First-principles data

| Compound | Space group | Functional | Result | measured |
|---|---|---|---|---|
| PaOs2 | Cmc2_1, #36 | r2SCAN meta-GGA | formation energy per atom -0.3 eV atom⁻¹ | - |
| Ta5Sn2Ge | I4/mcm | r2SCAN+rVV10 | volume per atom 18 Å³/atom | - |
| Ti5B4C3 | P-3m1 | phonons alone in r2SCAN, at 300 K | r2SCAN electron mean free path at 300 K 20.8 nm | - |
| omega-phase Zr | - | linear response in r2SCAN | electron-phonon coupling parameter λ_el-ph 0.56 | Zr (hcp, P63/mmc): electron–phonon coupling constant 0.41 |